[r²SCAN] VBaAs2O8 (100) surface [C2/m], 4.1 Å thick film: mean distance to the nearest neighbour = 1.791 Å, distance between the film's outermost nuclei = 3.372 Å, shortest distance between two atoms = 1.672 Å
[r²SCAN+rVV10] ScGeSb3Te7 [P3m1], Zn on the Sb site (ZnSb) (site 3 of 3), site fraction 1/9 (remark: doubtful: the moment doesn't fit the electron count, so bands are partly filled on this k-mesh): net spin moment of the cell = 0.556 μB, largest spin moment on one atom = 0.100 μB